SrSc12S19 (P63/mmc) by r2SCAN -> magnetic moment 0.00 Bohr magnetons per atom
NiGeWO6 (#113) by r2SCAN+U (remark: the magnetic order is undecided) -> magnetic moment 0.22 Bohr magnetons per atom
ScCr2Zn (P4/mmm) by r2SCAN -> magnetic moment 0.00 Bohr magnetons per atom
PbSi6 (#11) by r2SCAN -> magnetic moment 0.00 Bohr magnetons per atom
Ca5VP4 (#156) by r2SCAN -> magnetic moment 0.00 Bohr magnetons per atom
FeMoO3 (#161) by r2SCAN+U (remark: the magnetic order is undecided) -> magnetic moment 0.00 Bohr magnetons per atom
Gd2MoO5 (#10) by r2SCAN (remark: the magnetic order is undecided) -> magnetic moment 0.00 Bohr magnetons per atom
LiAgBeAl2S5 (#4) by r2SCANh -> magnetic moment 0.00 Bohr magnetons per atom
Rb3Ti4F16 (#115) by r2SCAN (remark: the magnetic order is undecided) -> magnetic moment 0.13 Bohr magnetons per atom
Ni2Sc2Te5 (#12) by r2SCAN+rVV10 -> magnetic moment 0.00 Bohr magnetons per atom
Y2Mg4C3Se (P21/m) by r2SCAN -> magnetic moment 0.00 Bohr magnetons per atom
Cu2NiO3 (P-1) by r2SCAN+U+rVV10 -> magnetic moment 0.00 Bohr magnetons per atom
K8SrCaW4ReO20(AsO4) (#1) by r2SCAN -> magnetic moment 0.00 Bohr magnetons per atom
Li2Fe3O5 (#63) by r2SCAN+U -> magnetic moment 0.00 Bohr magnetons per atom
MgCo2Be8Si (I-42d) by r2SCAN -> magnetic moment 0.00 Bohr magnetons per atom
LaBiOSeS (P4/nmm) by r2SCAN -> magnetic moment 0.00 Bohr magnetons per atom
Th2PON (P3m1) by r2SCAN+rVV10 -> magnetic moment 0.00 Bohr magnetons per atom
MgNiO2 (#166) by r2SCAN+U -> magnetic moment 0.00 Bohr magnetons per atom
ScIn3S6 (#115) by r2SCAN+rVV10 -> magnetic moment 0.00 Bohr magnetons per atom
EuTiCr3As5 (#187) by r2SCAN (remark: the magnetic order is undecided) -> magnetic moment 0.00 Bohr magnetons per atom
Mg3AsP (#156) by r2SCAN+rVV10 -> magnetic moment 0.00 Bohr magnetons per atom
IrAl2 (#225) by r2SCAN -> magnetic moment 0.00 Bohr magnetons per atom
K4Cr4Te7Se (#160) by HSE06 -> magnetic moment 0.75 Bohr magnetons per atom
NbMn2C2 (#147) by r2SCAN+rVV10 -> magnetic moment 0.84 Bohr magnetons per atom
GdCoAl2 (#63) by r2SCAN -> magnetic moment 1.84 Bohr magnetons per atom
TiPd3Si3 (#11) by r2SCAN -> magnetic moment 0.00 Bohr magnetons per atom
ZrTaV2Se6 (#165) by r2SCAN+rVV10 -> magnetic moment 0.00 Bohr magnetons per atom
ZnGeSiO5 (#13) by r2SCAN+rVV10 -> magnetic moment 0.00 Bohr magnetons per atom
Mo3B (P-31m) by r2SCAN -> magnetic moment 0.00 Bohr magnetons per atom
GeTa2Te6 (#14) by r2SCAN+rVV10 -> magnetic moment 0.00 Bohr magnetons per atom
Zn3O(Se2)(TeO3) (#198) by r2SCAN+rVV10 -> magnetic moment 0.00 Bohr magnetons per atom
Zn3NiTe5 (P3) by r2SCAN+rVV10 (remark: the magnetic order is undecided) -> magnetic moment 0.03 Bohr magnetons per atom